{"formula": "Si(100)-(2×1), with one OH and one H on each dimer, and every OH on the same side of the row", "case": "Ti atom (in C4H12O4Ti; bonded to 4 O, and to O of the surface) of reacted Ti(OMe)4 (turned into C4H13O5Ti (with OH from the slab, on Si)), coverage 0.85 per nm²", "xc": "r²SCAN on r²SCAN+rVV10 geometries", "remark": "the surface is metastable, as it has a lower form; other products may be lower; less sure, as electrons probably drifted into a level that the hole pulls down", "q_Bader(Ti) with the core hole (hole charge included) [e]": 2.00, "number of electrons gained by the adsorbate on core-hole formation from Bader analysis, which overestimates the charge transfer": 0.59}
{"formula": "threefold-coordinated Si with three N neighbours and one dangling bond, near the interface of SiO2 on Si3N4", "case": "6.8 Å into the amorphous Si3N4 from interface 1, total charge 0, reaction: Si-H → bare Si + H on a nearby anion", "xc": "r²SCAN + harmonic transition-state theory", "remark": "one path at one site in one model; only H's modes are counted, with one too many at the saddle; no tunnelling; not checked against measurements", "deuterium kinetic isotope effect (kH/kD) on the forward rate constant at 125 °C": 0.9, "deuterium kinetic isotope effect (kH/kD) on the forward rate constant at 400 °C": 1.0, "deuterium kinetic isotope effect (kH/kD) for the backward reaction at 125 °C": 1.6, "deuterium kinetic isotope effect (kH/kD) for the backward reaction at 400 °C": 1.3}
{"formula": "monoclinic zirconia", "case": "Cl incorporated on the O sublattice neighboring Sr incorporated on the Zr sublattice, charge -2, spin 1/2, on the O site with 3 Zr at a mean 2.09 Å, about C1 symmetry, nucleus: Zr with 7 O at 2.05 to 2.27 Å, 5.57 Å from the atom with the most spin", "xc": "PBEsol on HSE06 geometries", "remark": "hardly checked against measurements for such a metal; the orbital term is left out, and may be large; the isotropic part lacks core polarization", "Zr-91 spin-dipolar hyperfine constant A_dip (A∥ = A_iso + 2A_dip) [MHz]": 0.44}
{"formula": "rhombohedral YOF", "sg": "R-3m", "case": "Pd on Y's site", "xc": "DD-RSH-CAM", "PL FWHM (300 K, hole capture, initial charge -2) [eV]": 0.86}
{"formula": "reaction Ir(hfac)(CO)2* → Ir(CO)2* + hfac* on Ir(111) precovered with 5.6 CO per nm²", "case": "1.61 nm² cell, hfac: hexafluoroacetylacetonate", "xc": "harmonic transition-state theory on rev-vdW-DF2", "remark": "this method missed its lab check on clean surfaces' barriers; DFT didn't follow the whole path; may be too fast, as any rise to the separated fragments isn't counted", "log10(k1/s⁻¹), forward step, T = 200 °C": 6.4, "log10(k1/s⁻¹), forward step, T = 300 °C": 7.5, "log10(k1/s⁻¹), forward step, T = 400 °C": 8.4, "log10 of the reactive sticking coefficient at 300 °C, neglecting site blocking by the layer": -0.1}
{"formula": "substitutional nitrogen (N_O) near the interface in an amorphous Al2O3-on-InGaZnO4 stack, both layers amorphous", "case": "in the amorphous InGaZnO4, 6.6 Å away from interface 2", "xc": "r2SCAN meta-GGA", "remark": "one site in one model; a metastable level in HSE06; the glass itself may hold the carrier; includes a wider rearrangement of the stack; the same calculation in HSE06 missed its lab check", "0/-1 CTL referenced to the VBM of amorphous InGaZnO4 [eV]": 0.35}
{"formula": "ZrC", "sg": "Fm-3m", "case": "in tension along [110], other stresses relaxed", "xc": "r2SCAN meta-GGA", "lateral strain ε_lat normal to the plane containing the load axis and [001] at 1% longitudinal tensile strain [%]": -0.2, "lateral strain ε_lat normal to the plane containing the load axis and [001] at 2.5% longitudinal tensile strain [%]": -0.5, "lateral strain ε_lat normal to the plane containing the load axis and [001] at 5% longitudinal tensile strain [%]": -1.0, "lateral strain ε_lat normal to the plane containing the load axis and [001] at 7.5% longitudinal tensile strain [%]": -1.3, "lateral strain ε_lat normal to the plane containing the load axis and [001] at 10% longitudinal tensile strain [%]": -1.6, "lateral strain ε_lat normal to the plane containing the load axis and [001] at 12.5% longitudinal tensile strain [%]": -1.8}
{"formula": "TaN", "sg": "P-6m2", "case": "Br trapped at a vacancy of N, Br next to 6 Ta and 8 N, including the vacancy's formation, Br taken from Br2 gas, removed N referred to the pure element", "xc": "r2SCAN meta-GGA", "remark": "not checked against measurements", "solution energy E_sol excluding zero-point energy [eV]": 8.37, "ZPE-corrected solution energy [eV]": 8.43}